Simulation summary

1. Mn<sub>2</sub>SnS<sub>4</sub> (Cmmm, orthorhombic), transition: Néel: r2SCAN+rVV10 fit to orders, mean field T_N^MF (total-energy mapping) 338 K
2. Sr<sub>2</sub>NiO<sub>2</sub>Cl<sub>2</sub> (I4/mmm, tetragonal), transition: Néel: r2SCAN+U fit to orders, mean field T_N^MF (total-energy mapping) 353 K
3. AgCo<sub>2</sub>SeCl<sub>3</sub> (P222<sub>1</sub>, orthorhombic), transition: Néel: r2SCAN fit to orders, mean field T_N^MF (total-energy mapping) 226 K
4. RbFeZnP<sub>2</sub> (Cccm, orthorhombic), transition: Néel: r2SCAN fit to orders, mean field T_N^MF (total-energy mapping) 2149 K